When the (010) surface plane of orthorhombic CaCuIn2 (space group Cmcm, #63) (16.0 Å film) is calculated with DFT-PBEsol, the surface formation energy is 0.7 J m⁻².
We ran DFT-PBEsol on the (010) surface plane of orthorhombic Zr2Ta2MoC5 (space group Imm2, #44) (4.5 Å film) and found that its surface formation energy is 1.8 J m⁻².
We ran HISS+SOC on the (110) surface plane of tetragonal TiPtAu (space group I4mm, #107) (9.4 Å film) (remark: doubtful: it includes the strain energy of another functional's geometry) and found that its surface formation energy is 1.7 J m⁻².
We ran DFT-r2SCAN on the (100) surface of LaCoNiP2 (space group I-4m2) (7.6 Å film) and found that its surface formation energy is 1.3 J m⁻².
We ran N12 on the (100) surface plane of monoclinic Fe8Al2Si (space group C2/m, #12) (15.0 Å film) (remark: doubtful: it includes the strain energy of another functional's geometry) and found that its surface formation energy is 2.8 J m⁻².
We ran DFT-HSE06 on the (100) surface plane of monoclinic Nb2NiGe2 (space group C2/m, #12) (4.3 Å film) (remark: doubtful: it includes the strain energy of another functional's geometry) and found that its surface formation energy is 2.0 J m⁻².
We ran HISS on the (110) surface plane of tetragonal CoNiCu (space group P4mm, #99) (5.2 Å film) (remark: doubtful: it includes the strain energy of another functional's geometry) and found that its surface formation energy is 1.1 J m⁻².
We ran rMS-RPBEl on the (100) surface plane of tetragonal HfCuSiAs (space group P4/nmm, #129) (3.6 Å film) (remark: doubtful: it includes the strain energy of another functional's geometry) and found that its surface formation energy is 1.4 J m⁻².
When the (101) surface plane of tetragonal HfGeO4 (space group I41/a, #88) (4.4 Å film) is calculated with DFT-PBEsol, the surface formation energy is 1.2 J m⁻².
When the (110) surface plane of orthorhombic Ba2CdAsBi (space group Cmc21, #36) (18.3 Å film) is calculated with DFT-r2SCAN, the surface formation energy is 0.6 J m⁻².
We ran DFT-PBEsol on the (101) surface plane of tetragonal BaCaPb (space group P4/nmm, #129) (17.8 Å film) and found that its surface formation energy is 0.8 J m⁻².
When the (010) surface of K3LaF6 (space group C2/m) (13.3 Å film) is calculated with DFT-HSE06, the surface formation energy is 0.2 J m⁻².
When the (11-20) surface plane of rhombohedral Zr3C2 (space group R-3m, #166) (6.6 Å film) is calculated with DFT-PBEsol, the surface formation energy is 2.8 J m⁻².
We ran HISS on the (11-20) surface of Cd2Hg3S2Te3 (space group R3m) (8.8 Å film) (remark: doubtful: it includes the strain energy of another functional's geometry) and found that its surface formation energy is 0.2 J m⁻².
We ran DFT-PBEsol on the (100) surface plane of orthorhombic MnFe7 (space group Cmmm, #65) (5.6 Å film) and found that its surface formation energy is 3.1 J m⁻².
We ran DFT-r2SCAN on the (010) surface plane of orthorhombic BaCo2Ga5 (space group Immm, #71) (10.3 Å film) and found that its surface formation energy is 1.1 J m⁻².
When the (101) surface plane of CuAl2-type Cr2B (11.4 Å film) is calculated with DFT-PBEsol, the surface formation energy is 3.9 J m⁻².
When the (010) surface of V2Rh3 (space group Immm) (3.6 Å film) is calculated with MACE-MPA-0 (machine-learned potential), the surface formation energy is 2.0 J m⁻².
We ran DFT-r2SCAN on the (100) surface plane of tetragonal Na2SrCoO4 (space group I-4, #82) (8.5 Å film) and found that its surface formation energy is 0.9 J m⁻².
We ran DFT-r2SCAN on the (001) surface plane of monoclinic V2Pd5 (space group C2/c, #15) (3.5 Å film) (remark: doubtful: it includes the strain energy of another functional's geometry) and found that its surface formation energy is 1.8 J m⁻².
When the (11-20) surface plane of rhombohedral MgScPd4Sn2 (space group R-3m, #166) (4.6 Å film) is calculated with DFT-PBEsol, the surface formation energy is 1.1 J m⁻².
We ran MS-PBEl on the (0001) surface plane of trigonal SnTe2 (space group P-3m1, #164) (22.8 Å film) (remark: doubtful: it includes the strain energy of another functional's geometry) and found that its surface formation energy is 0.0 J m⁻².
We ran DFT-PBEsol on the (110) surface plane of tetragonal CrMn2Al (space group P4/mmm, #123) (4.0 Å film) (remark: doubtful) and found that its surface formation energy is 2.5 J m⁻².
When the (0001) surface of Fe2Ga3 (space group P-3m1) (4.9 Å film) is calculated with DFT-HSE06 (remark: doubtful: it includes the strain energy of another functional's geometry), the surface formation energy is 1.6 J m⁻².
When the (100) surface plane of tetragonal BaMgAgGe2 (space group I-4m2, #119) (9.0 Å film) is calculated with r²SCAN+SOC (remark: doubtful: it includes the strain energy of another functional's geometry), the surface formation energy is 0.9 J m⁻².
When the (100) surface plane of orthorhombic Cs2TlSb (space group Imm2, #44) (6.9 Å film) is calculated with PET-MAD-S 1.6 (machine-learned potential), the surface formation energy is 0.3 J m⁻².
We ran r²SCAN+rVV10 on the (010) surface plane of orthorhombic Sr2MgSb2 (space group Cmc21, #36) (8.8 Å film) (remark: doubtful: it includes the strain energy of another functional's geometry) and found that its surface formation energy is 0.7 J m⁻².
We ran BLYP on the (001) surface plane of orthorhombic NbNiAs (space group Pnma, #62) (7.2 Å film) (remark: doubtful: it includes the strain energy of another functional's geometry) and found that its surface formation energy is 1.1 J m⁻².
We ran vdW-DF-C09 on the (010) surface plane of monoclinic RbGeF2Cl (space group P21/m, #11) (18.0 Å film) (remark: doubtful: it includes the strain energy of another functional's geometry) and found that its surface formation energy is 0.3 J m⁻².
When the (001) surface plane of monoclinic MgMnF4 (space group C2/c, #15) (3.6 Å film) is calculated with PET-OMat-S (machine-learned potential), the surface formation energy is 0.5 J m⁻².
We ran DFT (LDA) on the (11-20) surface plane of rhombohedral Sc2SiSe (space group R-3m, #166) (5.7 Å film) (remark: doubtful: it includes the strain energy of another functional's geometry) and found that its surface formation energy is 1.6 J m⁻².
When the (11-20) surface plane of trigonal BaLaNi2As2 (space group P-3m1, #164) (8.2 Å film) is calculated with DFT-r2SCAN, the surface formation energy is 1.1 J m⁻².